DFT results

- Si₃Sn₅ (space group P3m1, #156): PET-OMAD-S (machine-learned potential) arithmetic mean of the Voigt and Reuss shear moduli 15.54 GPa, Hill-averaged Young's modulus 42.31 GPa, stiffness matrix element C11 77.04 GPa, stiffness matrix element C12 37.55 GPa, stiffness matrix element C13 32.55 GPa, stiffness matrix element C33 98.49 GPa